According to r2SCAN+rVV10, a surface Ti atom (bonded to 8 Si, and to S of the adsorbate; 0.1 Å below the adsorbate-free surface's top heavy atom) beside reacted SOCl2 (split into S (on Si and Ti), O (on Si and Ti) and 2 × Cl (on Ti)) on bare C54-TiSi2(001) (coverage 0.64 per nm²) (remark: the thin slab distorts; the surface is metastable, as it has a lower form; other products may be lower) has a shortest Ti-Si bond distance of 2.54 angstrom, a largest bonded Ti–Si distance of 3.02 angstrom and a Ti(surface)-S(adsorbate) bond distance of 2.52 angstrom.